Crystal	Space group	Case	Method	Remark	Result	measured
Ti₃SiC	Cmcm, orthorhombic	manganese on the titanium site (14-fold site), site fraction 1/18	N12	doubtful: it includes the strain energy of another functional's geometry	substitution energy 1.14 eV	-
ZrTiAg	P4/nmm	(110) surface, 9.8 Å film	PBEsol	-	work function φ 4.23 eV	-
Ni2Cu	C2/c	-	MACE-MPA-0 (machine-learned potential)	-	volume 11.2 Å3/atom	-
UHg2	P6/mmm	(10-10) surface, 8.8 Å film	PBEsol	-	magnetic moment per atom 1.20 μ_B/atom	-
SrBi2O4	C2/m	Se substituting for O (site 2 of 4), 1 in 16	PBEsol	doubtful: it includes the strain energy of another functional's geometry	substitution energy 1.94 eV	-
Ti₆In₂N	Fm-3m, cubic	(111) slab, 14.3 Å thick layer	PET-OMat-S (machine-learned potential)	-	surface energy σ 1.50 J/m²	-
cubic perovskite strontium metasilicate	-	hydrogen on the oxygen site, site fraction 1/24	MS1	doubtful: it includes the strain energy of another functional's geometry	substitution energy 5.37 eV	-
Hf₂PtGa₂	C2/m, monoclinic	-	r2SCAN+SOC	-	near-Fermi-level density of states (DOS, window half-width ≈ 0.2 eV) 0.629 states/eV per atom	-
Sc₃Ru₂IrAl₃	P-62m, hexagonal	-	HSE06	doubtful: it includes the strain energy of another functional's geometry	heat of formation -0.80 eV per atom	-
Ta9Nb2	C2/m	(100) surface, 7.7 Å film	HSE12	doubtful: it includes the strain energy of another functional's geometry	surface energy σ 2.96 J/m²	-
MgLa2Y	C2/m	Sn substituting for Mg, 1 in 8	r²SCAN	-	unit-cell parameter a 7.598 Å; unit-cell edge length b 7.601 Å; c-axis length 9.861 Å; mean distance between the dopant and its 12 nearest neighbours 3.514 Å; volume change per atom -0.251 %	-
cubic perovskite BaMoO₃	-	cerium on the barium site, 25% Ce-doped	r²SCAN	doubtful	total spin magnetic moment of the cell 0.646 μB	-
Rh2AgZn3	P4/mmm	-	SevenNet-0 (machine-learned potential)	-	heat of formation -0.31 eV per atom	-
Ag2PdCoF6	P-1	(110) surface, 12.8 Å film	PBEsol	-	work function φ 6.35 eV	-
Sc8C3O	R-3m	Ti substituting for Sc (next to 3 C), 1 in 16	OFR2	-	near-Fermi-level density of states (DOS, window half-width ≈ 0.4 eV) 0.646 states/eV per atom	-
PtNi₂Ga	I-4m2, tetragonal	-	PET-OMat-S (machine-learned potential)	-	lowest zone-center optical phonon frequency (negative if imaginary) 124.9 1/cm	-
Ca₂PdAl₃	P6₃/mmc, hexagonal	strontium on the calcium site, site fraction 1/12	r²SCAN	-	near-Fermi-level density of states (DOS, window half-width ≈ 0.4 eV) 0.386 states/eV per atom	-
Pd₂Cu₂Ag₃	Cm, monoclinic	-	PBEsol	-	volume 14.6 Å3/atom	-
ScTe	P63/mmc	(11-20) surface, 8.1 Å film	HSE06	doubtful: it includes the strain energy of another functional's geometry	surface energy σ 0.68 J/m²	-
La2Sb	P4/nmm	(101) surface, 8.2 Å film	r2SCAN+SOC	doubtful: it includes the strain energy of another functional's geometry	surface energy σ 0.96 J/m²	-
Pb₇S₅Se₂	P-1, triclinic	(100) slab, 8.2 Å thick layer	PBEsol	-	surface energy σ 0.44 J/m²	-
Ti₂Nb₃Ru₅	C2/m, monoclinic	(100) slab, 19.4 Å thick layer	optB88-vdW	-	work function φ 4.18 eV	-
AgSn2InTe4	P2/m	neutral Sn-on-Te antisite (next to 1 Ag, 2 In and 3 Sn), 32-atom cell	HSE06	-	near-Fermi-level density of states (DOS, window half-width ≈ 0.4 eV) 0.307 states/eV per atom	-
Zr₃TiCo₂Ni₂Ge₄	Pm, monoclinic	-	r2SCAN+rVV10	-	volume 14.9 Å3/atom	-
K₂Ag₂GeSe₄	Fddd, orthorhombic	(001) slab, 10.7 Å thick layer	MS0	-	calculated electronic band gap 1.97 eV	bulk K2Ag2GeSe4 (orthorhombic): band gap 2.0 eV
TiPtAu	P4/nmm	(001) surface, 8.5 Å film	r²SCAN	-	near-Fermi-level density of states (DOS, window half-width ≈ 0.2 eV) 0.904 states/eV per atom	-
ScNiSn	Pnma, orthorhombic	(100) slab, 13.2 Å thick layer	LDA	-	work function φ 4.23 eV	-
Sn₄S₃Se₄Te	Pm, monoclinic	neutral tin vacancy (next to 4 S and 2 Se), 24-site supercell	rVV10	-	near-Fermi-level density of states (DOS, window half-width ≈ 0.4 eV) 0.228 states/eV per atom	-
Ba2Ag2S2Se	C2/m	(001) surface, 5.9 Å film	HSE06	-	calculated electronic band gap 2.50 eV	-
BiAsS₃	Pnma, orthorhombic	(010) slab, 3.8 Å thick layer	HSE06	doubtful: it includes the strain energy of another functional's geometry	surface energy σ -0.01 J/m²	-
InGa₅N₂As₄	Pm, monoclinic	antimony on the arsenic site (site 3 of 4), site fraction 1/8	PBEsol	-	substitution energy 0.74 eV	-
CuCo₂Te₄	I4₁/amd, tetragonal	bromine on the tellurium site, site fraction 1/16	OFR2	-	near-Fermi-level density of states (DOS, window half-width ≈ 0.4 eV) 0.410 states/eV per atom	-